Formula	Symmetry	Case	Theory	Remark	Result
LuBiH2O2S2	Pm	on the lattice of YLuH2O2S2	GGA-PBEsol	doubtful	hole effective mass (harmonic mean over directions) 0.265 m_e
Zr₅Al₂C₃	R3̄m, #166	-	r²SCAN	-	E_form -0.86 eV atom⁻¹
RhN2	Pnnm	-0.8% uniaxial strain along [010]	GGA-PBEsol	-	density of states N(E) averaged over approximately EF ± 0.2 eV 0.489 states/eV per atom; strain energy per atom 1.295 meV/atom; uniaxial stress (tension positive) -5.165 GPa
HfPtO₄	Cmmm, #65	P2/m starting geometry	r²SCAN+D3(BJ)	-	E_form -2.25 eV atom⁻¹
Sn2Cd6Se6TeS	Imm2	-	GGA-PBEsol	-	V/N 23.4 Å^3/atom
PuCo₂Si₂	Fmmm, #69	uniaxially strained by +2.25% along [100], zero transverse strain	GGA-PBEsol	-	net magnetic moment μ 0.00 μB/atom
Ag₁₀Te₄SeS	C2, #5	-	r²SCAN	-	computed band gap 0.00 eV
CoNi₃SiGe	P3m1, #156	external pressure of 3 GPa	MACE-MPA-0 (machine-learned potential)	-	V/N 11.1 Å^3/atom
Ta₃AgAu	Fmm2, #42	chemically ordered, Fmm2	GGA-PBEsol	-	V/N 17.2 Å^3/atom
Pt₃Ni₄	Immm, #71	ferromagnetic configuration	MS-B86bl	-	net magnetic moment μ 0.62 μB/atom
Nb2CoAl4	Cm	-	HSE12s	-	density of states N(E) averaged over approximately EF ± 0.2 eV 0.232 states/eV per atom; spin polarization P close to the Fermi level 10.34 %; largest atomic spin magnetic moment 1.982 μB
FeCoPd6	P4/mmm	at 2.5 GPa	MACE-MPA-0 (machine-learned potential)	-	V/N 14.5 Å^3/atom
La₄ZnAg₅	Amm2, #38	-	r²SCAN	-	E_form -0.29 eV atom⁻¹
Ag₃Ge	P6₃/mmc, #194	-	GGA-PBEsol	-	E_form 0.06 eV atom⁻¹
KYSiSe₂S₂	P2₁, #4	-	r²SCAN	-	computed direct band gap 2.847 eV
C₁₂H₁₂S₄	P2₁/c, #14	external pressure of 8 GPa	HSE06+D3(BJ)	doubtful: the cell isn't fully relaxed	computed band gap 1.61 eV
C₄H₇BrINTe₂	Cc, #9	uniaxially strained by +1% along [001]	GGA-PBEsol	-	V/N 16.0 Å^3/atom
ZnPt₄Ni₂Pd₂	Imm2, #44	-	HSE	-	density of states N(E) averaged over approximately EF ± 0.2 eV 0.395 states/eV per atom; spin polarization P close to the Fermi level -15.43 %; largest atomic spin magnetic moment 1.457 μB
RuCo₃	P6̄m2, #187	-	PBEsol+DMFT	-	maximum dynamically screened moment of a d shell in the paramagnetic state 0.730 μB; largest equal-time local magnetic moment of any d shell 1.613 μB; quasiparticle mass enhancement 1/Z 1.915
Rb3Cs3Cd6AsP5	P31m	-0.75% uniaxial strain along [1-100]	GGA-PBEsol	-	computed direct band gap 0.167 eV
Al₂GeO₂	I4/mmm, #139	-	GGA-PBEsol	-	computed band gap 0.00 eV
CSe₂	P4₂/mnm, #136	external pressure of 1 GPa	B1WC	-	computed band gap 2.91 eV
Y₂AgZn₄Ga₃	P4̄m2, #115	-	r²SCAN	-	E_form -0.46 eV atom⁻¹
Ag5Al	Cmmm	-	PET-OMat-S (machine-learned potential)	-	E_form -0.05 eV atom⁻¹
InSiGe₂C₃N	Pm, #6	using the GaSiGe₂C₃N cell parameters	GGA-PBEsol	-	computed band gap 2.02 eV
HgCd3S4	R3m	-	PET-OMat-S (machine-learned potential)	-	E_form -0.52 eV atom⁻¹
AuSnBi	R3̄m, #166	-	HSE06+D3(BJ)	-	computed band gap 0.00 eV
Hf6Zn4InPb	I4/mmm	-	r²SCAN	-	density of states N(E) averaged over approximately EF ± 0.4 eV 0.682 states/eV per atom
La4ZnCdAs8	I-42m	+1% uniaxial strain along [100]	r²SCAN	-	lattice constant c 21.35 Å; crystal density 6.373 g/cm^3; mean nearest-neighbour distance 2.778 Å; distance from lanthanum to the closest atom in its first coordination shell 3.028 Å; largest La–ligand distance in the first coordination shell 3.467 Å; mean transverse normal strain -0.259 %
Au₈Cd₃	C2/m, #12	-	PET-OMat-S (machine-learned potential)	-	bulk modulus B 110 GPa
TlInF₆	R3̄, #148	using the BiInF₆ cell parameters	PET-MAD-S 1.6 (machine-learned potential)	-	elastic modulus C44 30.59 GPa; Poisson's ratio (Voigt–Reuss–Hill average) 0.070; aggregate compressional wave velocity VP 2.792 km s⁻¹; speed of sound (shear waves, polycrystal) 1.899 km s⁻¹; Debye temperature from elastic wave velocities 243.1 K
VOF	P4₁2₁2, #92	-	GGA-PBEsol	-	bulk modulus B 166 GPa